At the DFT (PBE) level, Nb2MnSi6 (space group C222) (+3% biaxial strain in the (001) plane, other dimensions held) shows a nearest-neighbor distance averaged over all atoms of 2.545 Å, a minimum distance from Nb to its nearest neighbors of 2.586 Å and a d$_{max}$ from Nb to its first coordination shell of 2.806 Å.
According to DFT (PBE), Ca2Ga2O5 (space group Ima2) (on the lattice of Ca2In2O5) has a nearest-neighbor distance averaged over all atoms of 2.056 Å and an average Ga-site bond length (first coordination sphere) of 2.056 Å.
At the DFT (PBEsol) level, ScGaN2 (space group P3m1) (+1.8% shear strain between [11-20] and [0001]) shows a nearest-neighbor distance averaged over all atoms of 1.993 Å, a minimum distance from N to its nearest neighbors of 1.945 Å and a d$_{max}$ from N to its first coordination shell of 2.123 Å.
According to DFT (PBEsol), alpha-tungsten hemicarbide (space group P$\bar{3}$m1) (+1.6% (0001) biaxial strain, out-of-plane dimension fixed) has a nearest-neighbor distance averaged over all atoms of 2.130 Å, a minimum distance from W to its nearest neighbors of 2.130 Å and a d$_{max}$ from W to its first coordination shell of 2.130 Å.
According to PBE+D3(BJ), tetragonal AlPd₃Zr₂Cl₂ (space group I4̄m2) (on the lattice of Ti2Pd3AlCl2) has a nearest-neighbor distance averaged over all atoms of 2.536 Å and a mean bond length between the Zr site and its 6 nearest neighbours of 2.655 Å.
According to DFT (PBE), PtNiSi$_2$ (space group Pmn2$_1$) (+2.25% shear, axes [010] and [100]) has a nearest-neighbor distance averaged over all atoms of 2.362 Å, a minimum distance from Pt to its nearest neighbors of 2.362 Å and a d$_{max}$ from Pt to its first coordination shell of 2.837 Å.
At the r2SCAN meta-GGA level, a freestanding sheet of GeIn$_2$Te$_4$ (+1.5% equibiaxial in-plane strain) shows a nearest-neighbor distance averaged over all atoms of 2.926 Å, a z$_{max}$ − z$_{min}$ of the atomic positions of 10.22 Å, a minimum distance from In to its nearest neighbors of 2.883 Å and a d$_{max}$ from In to its first coordination shell of 3.208 Å.
According to DFT (PBE), Zn$_5$Sn (space group R32) (using the Au$_5$Sn cell parameters) has a nearest-neighbor distance averaged over all atoms of 2.801 Å and a mean bond length between the Zn site and its 12 nearest neighbours of 3.000 Å.
According to DFT-LDA, GeZr$_2$O$_6$ (space group Immm) (using the HfZr$_2$O$_6$ cell parameters) has a nearest-neighbor distance averaged over all atoms of 2.131 Å and a mean bond length between the Ge site and its 8 nearest neighbours of 2.121 Å.
At the DFT (PBEsol) level, a freestanding sheet of WCrO$_6$ shows a nearest-neighbor distance averaged over all atoms of 1.709 Å, a z$_{max}$ − z$_{min}$ of the atomic positions of 6.063 Å, a length of lattice vector a of 3.568 Å, a lattice constant b of 3.846 Å and a mean bond length between the Cr site and its 5 nearest neighbours of 1.830 Å.
At the DFT (PBE) level, ScAlO3 (space group C2/m) (-3% uniaxial strain along [010], other dimensions held) shows a nearest-neighbor distance averaged over all atoms of 1.908 Å, a minimum distance from O to its nearest neighbors of 1.802 Å and a d$_{max}$ from O to its first coordination shell of 2.293 Å.
According to DFT (PBEsol), cubic scandium(III) nitride ([110] axis strained by -2.4%, remaining dimensions unchanged) has a nearest-neighbor distance averaged over all atoms of 2.206 Å, a minimum distance from N to its nearest neighbors of 2.206 Å and a d$_{max}$ from N to its first coordination shell of 2.232 Å.
At the DFT (PBEsol) level, a freestanding sheet of ordered NbSe$_{1.5}$S$_{0.5}$ (+2.25% equibiaxial in-plane strain) shows a nearest-neighbor distance averaged over all atoms of 2.530 Å, a z$_{max}$ − z$_{min}$ of the atomic positions of 3.350 Å, a minimum distance from Se to its nearest neighbors of 2.598 Å and a d$_{max}$ from Se to its first coordination shell of 2.626 Å.
According to DFT (PBEsol), Fe$_2$PtNi$_9$ (space group P4/mmm) (+4.5% (100) biaxial strain, out-of-plane dimension fixed) has a nearest-neighbor distance averaged over all atoms of 2.514 Å, a minimum distance from Ni to its nearest neighbors of 2.485 Å and a d$_{max}$ from Ni to its first coordination shell of 2.681 Å.
According to DFT (PBEsol), VW$_2$Ge$_3$Si$_3$ (space group Cm) (-4.5% (001) biaxial strain, out-of-plane dimension fixed) has a nearest-neighbor distance averaged over all atoms of 2.491 Å, a minimum distance from Ge to its nearest neighbors of 2.505 Å and a d$_{max}$ from Ge to its first coordination shell of 2.684 Å.
According to DFT (PBEsol), BaPt$_5$ (space group P6/mmm) (+1% (11$\bar{2}$0) biaxial strain, out-of-plane dimension fixed) has a nearest-neighbor distance averaged over all atoms of 2.782 Å, a minimum distance from Ba to its nearest neighbors of 3.203 Å and a d$_{max}$ from Ba to its first coordination shell of 3.532 Å.
According to PBE+D3(BJ), InVSe4 (space group P2/m) (+3% shear strain between [001] and [010]) has a nearest-neighbor distance averaged over all atoms of 2.522 Å, a minimum distance from V to its nearest neighbors of 2.481 Å and a d$_{max}$ from V to its first coordination shell of 2.501 Å.
At the DFT (PBE) level, Fe$_2$CoPt$_3$Ni$_2$ (space group Pmm2) (+2.25% shear, axes [001] and [010]) shows a nearest-neighbor distance averaged over all atoms of 2.589 Å, a minimum distance from Fe to its nearest neighbors of 2.566 Å and a d$_{max}$ from Fe to its first coordination shell of 2.761 Å.
According to DFT (PBEsol), Ba$_2$TiSnO$_6$ (space group P4/mmm) (-2.25% (001) biaxial strain, out-of-plane dimension fixed) has a nearest-neighbor distance averaged over all atoms of 2.129 Å, a minimum distance from Ti to its nearest neighbors of 1.921 Å and a d$_{max}$ from Ti to its first coordination shell of 2.031 Å.
According to DFT (PBEsol), ordered W$_{0.75}$Mo$_{0.25}$Si$_2$ (space group C2/m) (+3% (001) biaxial strain, out-of-plane dimension fixed) has a nearest-neighbor distance averaged over all atoms of 2.614 Å, a minimum distance from Mo to its nearest neighbors of 2.634 Å and a d$_{max}$ from Mo to its first coordination shell of 2.680 Å.
According to DFT (PBEsol), Li$_2$MgSn (space group P6$_3$/mmc) (using the Li$_2$MgPb cell parameters) has a nearest-neighbor distance averaged over all atoms of 2.833 Å and a mean bond length between the Sn site and its 11 nearest neighbours of 3.009 Å.
According to DFT (PBE), Nb4C2PS (space group P-6m2) (+2.4% biaxial strain in the (0001) plane, other dimensions held) has a nearest-neighbor distance averaged over all atoms of 2.345 Å, a minimum distance from S to its nearest neighbors of 2.680 Å and a d$_{max}$ from S to its first coordination shell of 2.680 Å.
At the DFT (PBE) level, AgCuCl$_2$ (space group P3m1) (+3.6% (0001) biaxial strain, out-of-plane dimension fixed) shows a nearest-neighbor distance averaged over all atoms of 2.450 Å, a minimum distance from Ag to its nearest neighbors of 2.624 Å and a d$_{max}$ from Ag to its first coordination shell of 2.658 Å.
At the DFT (PBE) level, TaNbAsP (space group Cm) (-2.25% (010) biaxial strain, out-of-plane dimension fixed) shows a nearest-neighbor distance averaged over all atoms of 2.522 Å, a minimum distance from As to its nearest neighbors of 2.570 Å and a d$_{max}$ from As to its first coordination shell of 2.593 Å.
According to rev-vdW-DF2, VMoSe$_4$ (space group P$\bar{6}$m2) (using the TaMoSe$_4$ cell parameters) has a nearest-neighbor distance averaged over all atoms of 2.534 Å and a mean bond length between the V site and its 6 nearest neighbours of 2.512 Å.
According to DFT (PBEsol), La$_4$Zr$_3$O$_{12}$ (space group R$\bar{3}$) (+1% (0001) biaxial strain, out-of-plane dimension fixed) has a nearest-neighbor distance averaged over all atoms of 2.153 Å, a minimum distance from Zr to its nearest neighbors of 2.061 Å and a d$_{max}$ from Zr to its first coordination shell of 2.173 Å.
According to DFT (PBEsol), calcium disilicide (CaSi$_2$) (space group P6/mmm) (using the BaSi$_2$ cell parameters) has a nearest-neighbor distance averaged over all atoms of 2.728 Å and a mean bond length between the Ca site and its 12 nearest neighbours of 3.449 Å.
At the DFT (PBEsol) level, MgSiSb$_2$ (space group P4/mmm) (remark: doubtful) shows a nearest-neighbor distance averaged over all atoms of 3.038 Å, a length of lattice vector a of 3.636 Å and a unit-cell edge length c of 6.665 Å.
According to DFT (PBE), GdInN2 (space group R-3m) (+3% biaxial strain in the (0001) plane, other dimensions held) has a nearest-neighbor distance averaged over all atoms of 2.474 Å, a minimum distance from N to its nearest neighbors of 2.473 Å and a d$_{max}$ from N to its first coordination shell of 2.478 Å.
According to rev-vdW-DF2, NbWS2Te2 (space group P-6m2) (-3.6% biaxial strain in the (0001) plane, other dimensions held) has a nearest-neighbor distance averaged over all atoms of 2.593 Å, a minimum distance from W to its nearest neighbors of 2.719 Å and a d$_{max}$ from W to its first coordination shell of 2.719 Å.
According to DFT (PBE), a freestanding sheet of germanium(II) selenide (GeSe) (+2% equibiaxial in-plane strain) has a nearest-neighbor distance averaged over all atoms of 2.536 Å, a z$_{max}$ − z$_{min}$ of the atomic positions of 2.559 Å, a minimum distance from Se to its nearest neighbors of 2.536 Å and a d$_{max}$ from Se to its first coordination shell of 2.679 Å.
At the DFT (PBE) level, Co$_4$HfZrSi$_4$ (space group C2/m) (+1.5% (100) biaxial strain, out-of-plane dimension fixed) shows a nearest-neighbor distance averaged over all atoms of 2.389 Å, a minimum distance from Zr to its nearest neighbors of 2.928 Å and a d$_{max}$ from Zr to its first coordination shell of 3.072 Å.